Computed values

compound  symmetry  system  functional  remark  formation energy from the elements [eV per atom]  measured
C10ZnMn2O10  No. 2  -  rVV10  -  -0.86  -
PbSe  Pm-3m  -  HSE06  -  -0.34  PbSe (clausthalite, Fm-3m): formation enthalpy = -24.6 kcal/mol
MnGe (manganese monogermanide)  No. 191  ferromagnetic order  HSE06  doubtful  0.13  -
MgYAu2  No. 38  -  PBEsol  -  -0.69  -
MgZnSSe  P2/m  -  PET-OMat-S (machine-learned potential)  -  -0.87  -
Hf3PdCoAgAl3  No. 174  -  LDA  doubtful: it includes the strain energy of another functional's geometry  -0.54  -
ordered Co2TaSi1.5Ge0.5  No. 38  -  OFR2  doubtful: it includes the strain energy of another functional's geometry  -0.37  -
Au2TiF6  No. 162  -  PBEsol  -  -1.93  -
V2MoGe6  No. 21  -  PBEsol  -  -0.25  -
Ag2SnSe2Te  Cmc21  -  GAM  -  -0.20  -
ordered Rb1.5K0.5CuP  No. 6  -  PET-MAD-S 1.6+D3(BJ) (machine-learned potential)  -  -0.40  -
PdIn3Bi3  No. 107  -  vdW-DF2  doubtful: it includes the strain energy of another functional's geometry  0.18  -
Ru4Cu2NiAl7  No. 12  -  HSE06  doubtful: it includes the strain energy of another functional's geometry  -0.71  -
CoNi2InSb  No. 156  -  vdW-DF-cx  -  0.10  -
Sr3In2SnGe  Imm2  -  PET-OMat-S (machine-learned potential)  -  -0.52  -
Ti2CN  P-3m1  P-3m1 order with 33% unlike pairs  PET-OMat-S (machine-learned potential)  -  -1.16  -